r2SCAN+rVV10 gives a parallel SnS$_2$ homobilayer with the stacking sequence AbC BcA (sites lettered from the bottom, anions in capitals) an interlayer spacing between the facing atomic planes of 3.127 Å, an interlayer shear mode of rigid layers of 16.7 cm-1 and an interlayer breathing mode of rigid layers of 31.5 cm-1.
HSE gives Cr_W + H adatom pair in a suspended 2H-WS$_2$ monolayer (remark: a hybrid suits the metal reservoir poorly; not checked against measurements) a formation energy when neutral (from bcc Cr, H2 gas and bcc W) of 2.21 eV.